Computed values

formula & symmetry & theory & result \\
\hline
TlAgZnTe2 & I-4m2 & HSE06 & calculated band gap 0.65 eV \\
Al2CO & Pna21 & r2SCAN & electron effective mass 0.30 m0 \\
Na2(N3)(OCN) & R3m & r2SCAN & mass per unit volume 1.91 g/cm^3; energy relative to competing phases 134 meV atom⁻¹; cohesive energy per atom 4.55 eV per atom \\
RhH2 & P63mc & r2SCAN & magnetic moment per atom 0.00 μB/atom \\